Calculations on Cd_In (site 3 of 3) in In3AlPAs3 (P3m1) (1 in 12) with DFT-PBEsol yield a unit cell dimension a of 4.172 Å, a lattice constant c of 13.83 Å, a doped-site bond distance d_avg, averaged over the 4 nearest neighbours of 2.556 Å and a change in average atomic volume of -0.267 %.

With DFT (LDA), we obtain for H_i^0 in Sc2InAlO6 (R3) (40-atom cell, from the pure elements) (remark: doubtful: it includes the strain energy of another functional's geometry) a defect formation enthalpy ΔHf of 1.65 eV.

With DFT-HSE06, we obtain for the MgZn2S3 (11-20) surface (P3m1) (5.8 Å film) an EA of 2.96 eV.

With DFT-PBEsol, we obtain for the CdBe4Se5 (100) surface (I-4m2) (3.7 Å film) a surface energy per unit area of 0.41 J/m^2.

Calculations on Mg_Ti^0 in Mg2TiGeO6 (R3) (40-atom cell, from the pure elements) with DFT-PBE yield a defect formation enthalpy ΔHf of 6.35 eV.

Calculations on Y2Bi2Se3Te3 (Cm) with MACE-MPA-0+D3(BJ) (machine-learned potential) yield a compression modulus of 36 GPa.

With DFT (LDA), we obtain for the GeSiN2O (010) surface (Cc) (5.6 Å film) (remark: doubtful: it includes the strain energy of another functional's geometry) a surface energy per unit area of 2.07 J/m^2.

Calculations on the (11-20) surface of ScCuS2 (P3m1) (9.3 Å film) with LAK yield an EA of 3.70 eV.